Formula  Symmetry  Functional  Result
Pt9CuGa2  P4/mmm  DFT-r2SCAN  reflectivity at 450 nm 62 %; reflectivity at 550 nm 65 %; reflectivity at 633 nm 62 %; reflectivity at 650 nm 61 %
K3MgCl5  I4/mcm  r2SCAN+rVV10  distance to the convex hull 39 meV atom⁻¹; E$_{coh}$ 3.49 eV/atom; density 2.17 g/cm3
Ta8Co  I4/mmm  DFT-r2SCAN  Co-site V$_{zz}$ 4.28 ×10²¹ V/m²; η of the EFG at Co 0.00; Co NQCC (absolute value) 43.5 MHz; position of the highest-frequency peak in the cobalt NQR spectrum 9.32 MHz
ZnMnF$_{6}$  R-3, rhombohedral  GW (G₀W₀@r2SCAN)  theoretical band gap 5.48 eV
RbGaHfSe$_{3}$  P2$_{1}$/m, monoclinic  r2SCAN+rVV10  electron effective mass along b 0.25 m_0; m$_{e}$*[100] 0.98 m_0
BaNiSi  P2$_{1}$3, cubic  DFT-r2SCAN  real part of the relative permittivity at 633 nm 6.4; imaginary dielectric function ε$_{2}$(633 nm) 24
BiPt$_{2}$Te$_{3}$  P-3m1, trigonal  r2SCAN+rVV10  compression modulus 62 GPa
RbLi2Au2Sb2  R-3m, #166  r2SCAN+rVV10  ω$_{p}$ 3.78 eV; root mean square (RMS) electron velocity on the Fermi surface 9.12 ×10⁵ m/s; ρ$_{0λ}$ product 32.1 ×10⁻¹⁶ Ω m²; minimum plasma frequency 0.23 eV; ω$_{p}$,max 4.62 eV; ρλ along the most favorable axis 21.4 ×10⁻¹⁶ Ω m²
YIrSi  P2$_{1}$/c, monoclinic  DFT-r2SCAN  volume-normalised absorption cross-section of a small spherical particle in water over 400–700 nm 13 μm²/μm³; volume-normalised absorption cross-section of a small spherical particle in water over 700–1350 nm 3.8 μm²/μm³
Y3RhPt2Ga2Sn  Amm2  DFT-r2SCAN  C44 43.0 GPa; C55 51.0 GPa; C66 57.7 GPa
Ba$_{20}$PtRu$_{11}$O$_{48}$  Pm, monoclinic  DFT-r2SCAN  electron effective mass along b 5.1 m_0
KIn2UCl8  P2/m, #10  r2SCAN+rVV10 shifted to the HSE06 gap  n$_{∞}$ 2.15; ion-clamped dielectric constant 4.61; RI at 589 nm 1.88; birefringence in the long-wavelength limit 0.429; birefringence Δn at 589 nm 0.334; energy at which direct absorption first reaches 1 per micrometre 1.15 eV
Ti$_{5}$Au$_{2}$C$_{3}$  R-3m, rhombohedral  DFT-r2SCAN  formation energy from the elements -0.80 eV/atom
FrAsTeO$_{6}$  P312, trigonal  DFT-r2SCAN  ⟨V$_{Bader}$⟩(Fr) 42.4 Å3; ⟨V$_{Bader}$⟩(As) 6.1 Å3; ⟨V$_{Bader}$⟩(Te) 8.8 Å3; ⟨V$_{Bader}$⟩(O) 15.2 Å3
type-I clathrate NaBa$_{3}$Si$_{23}$  -  DFT-r2SCAN  d$_{NN}$(Si–Si) 2.35 Å; shortest Na–Si bond length 3.28 Å; shortest Ba–Si bond length 3.49 Å
LaPd$_{4}$GaAl$_{2}$  R-3m, rhombohedral  DFT-r2SCAN  mean Bader effective charge Q$_{B}$ of La 1.58 e; mean Bader effective charge Q$_{B}$ of Pd -1.35 e; mean Bader effective charge Q$_{B}$ of Ga 0.58 e; mean Bader effective charge Q$_{B}$ of Al 1.62 e